DFT results

Q: What does DFT-LDA give for Al2PSb (space group I-42d) (remark: doubtful: it includes the strain energy of another functional's geometry)?
A: The E_f is -0.35 eV per atom.

Q: What does PET-OMat-S (machine-learned potential) give for tetragonal intermetallic Mn3Ni (space group I4/mmm)?
A: The elastic tensor component C44 is 123.3 GPa, the VRH Poisson's ratio is 0.203, the aggregate compressional wave velocity V_P is 5.114 km s⁻¹, the speed of sound (shear waves, polycrystal) is 3.122 km s⁻¹ and the θ_D from elastic constants is 455.4 K.

Task: estimate the SevenNet-0 (machine-learned potential) result for tetragonal Cs2PtF4Cl2 (space group I4/mmm).
Answer: mean atomic volume 24.2 Å^3/atom

Q: What does r2SCAN meta-GGA give for a (010) slab of orthorhombic caesium tribromide (space group Pnma) (13.1 Å thick film)?
A: The VBM depth below vacuum is 6.31 eV.